Simulation summary

Within r2SCAN, interstitial B at the coincidence interface of tetragonal MoSi2(110) with β-Si3N4(0001) (one solute atom per 0.53 nm², with Si<sub>3</sub>N<sub>4</sub> strained 3.1% and 2.8% to fit a 3:1 surface-cell match at 29.9° rotation) (remark: not checked against measurements; an idealized interface, with no sites tried inside the Si3N4; the fracture surfaces are metastable; may not be fully relaxed; holds only for this coverage, as the guest rebuilds the face; includes a transfer of charge that parted faces wouldn't have) is found to have an E<sub>seg</sub>,FS (interstitial site in bulk MoSi<sub>2</sub>, solute on the Si<sub>3</sub>N<sub>4</sub> fracture surface, negative if favourable) of -3.27 eV.